* SrAs2Se3S in P1, P1 order with 54% unlike pairs: TASK computed band gap Eg 1.80 eV
* Ge2HfZrO6 in Pm: SOGGA11-X computed band gap Eg 6.59 eV
* C4H12I4N2 in P-1: evGW@r²SCAN computed band gap Eg 4.48 eV
* ScBi2SeS3Cl in Cm, +1.5% biaxial strain in the (001) plane, other dimensions held: LDA computed band gap Eg 1.50 eV
* FeSi in Pm-3m, +1.5% biaxial strain in the (111) plane: HSE06 computed band gap Eg 0.00 eV [observed: unstrained FeSi (B20 (ε), P213): band gap 0.05 eV]
* SnGeSSe in P21/m, +2% biaxial strain in the (001) plane: B3LYP computed band gap Eg 2.14 eV
* C17H10N5O8Se4 in P-1: HSE06+D3(BJ) computed band gap Eg 1.08 eV
* CaSi4O4 in I41/amd: HSE06 computed band gap Eg 1.61 eV